DFT results

tetragonal Mn6Ga2C [#123], (101) slab, half a layer of Mn termination above MnGa
functional: r2SCAN
azimuthally averaged tensile surface stress: 1.0 N/m

ZrFe4Si2 [Pnnm], (100) surface, ending in half a plane of Zr over Fe
functional: r2SCAN
azimuthally averaged tensile surface stress: 1.4 N/m

δ-Pd2Al3 [#164], (01-11) slab, Al termination above Pd
functional: r2SCAN
azimuthally averaged tensile surface stress: 0.4 N/m

orthorhombic cobalt orthoborate (Co3(BO3)2) [#58], (011) slab, O termination above CoO
functional: r2SCAN+U
azimuthally averaged tensile surface stress: 0.2 N/m

tetragonal MgRu2O6 [#136], (100) slab, 2 O termination above O
functional: r2SCAN
azimuthally averaged tensile surface stress: 0.1 N/m

tetragonal LiGe [#141], (103) slab, Li2Ge termination above Ge and LiGe
functional: r2SCAN
azimuthally averaged tensile surface stress: 0.3 N/m

tetragonal Ni2CuAl3 [#123], (110) slab, Ni2CuAl3 termination above Ni2CuAl3
functional: r2SCAN
azimuthally averaged tensile surface stress: 3.4 N/m

monoclinic Sr3Pt4Si2 [#12], (010) slab, Sr3Pt4Si2 termination above Sr3Pt4Si2
functional: r2SCAN
azimuthally averaged tensile surface stress: 0.8 N/m